Simulation summary

rev-vdW-DF2 predicts that an ordered monolayer of the carboxylic acid C12H24O2 (R-COOH → RCOO* + ½ H2, R = undecyl) on bare (111)-oriented platinum surface (5 molecules per nm², 1 per cell) has a number of gauche defects in the tails of 0 per cell, an avg. no. of bonds to substrate of 2 per molecule and an average length of the bonds between the molecule's oxygen and surface platinum of 2.12 Å.